With transition-state theory on r2SCAN+rVV10 (no better than guessing on published processes), we obtain for the initial uptake of tetrakis(ethylmethylamido)hafnium after the inhibitor acetic acid (100 Pa; a full layer wherever it stays) on pristine Cu(111) compared to a-SiO$_2$ with a surface OH density of 4.1 per nm² (P$_{prec}$ = 10 Pa) (remark: this method missed its lab check on sticking probabilities; first steps on ideal surfaces, not a film's selectivity; one patch of a glass that a learned potential made; the slab has a lower form; this approach missed its lab check on selectivity; uptake on Cu(111) is rough; uptake on SiO2 is rough) a log10 of the uptake rate on Cu(111) over that on SiO2 (150 °C) of -21.5 and a log10 of the uptake rate on Cu(111) over that on SiO2 (250 °C) of -16.7.